Simulation summary

Compound & Symmetry & Case & Method & Result & experiment \\
\hline
ZnFeOF3 & P21/m & (100) surface & r2SCAN+U & surface energy 0.48 J/m² & - \\
O$_{4}$SnZr & Pmmm & - & r2SCAN & mean linear thermal expansion at 300 K in the full quasi-harmonic approximation by r2SCAN 3.4 10⁻⁶/K; share of the positive part of the expansion at 300 K that modes with a negative Grüneisen parameter cancel, by r2SCAN 20 %; ratio of the lattice thermal conductivity to the linear expansion at 300 K in r2SCAN 7.26 MW/m & - \\
B$_{2}$IrW$_{2}$ & Immm & - & r2SCAN+rVV10 & shear modulus 182 GPa; Young's modulus 468 GPa & - \\
Be$_{5}$Se$_{2}$Te$_{3}$ & I$\bar{4}$m2 & - & r2SCAN & bulk modulus 66 GPa & - \\
Si$_{6}$Ta$_{2}$W & I4/mmm & - & r2SCAN+rVV10 & bulk modulus 209 GPa & - \\
IrO$_{2}$ (iridium oxide) & Pa$\bar{3}$ & - & r2SCAN & formation energy -0.87 eV per atom & IrO2 (P42/mnm): formation enthalpy = -241.5 kJ/mol (298 K) \\
LaNiSb & F-43m & (110) surface, no spin & r2SCAN & surface energy 0.98 J/m² & - \\
Cu2NiO3 & Pmmn & - & r2SCAN+U & net magnetic moment 0.00 μB per atom & - \\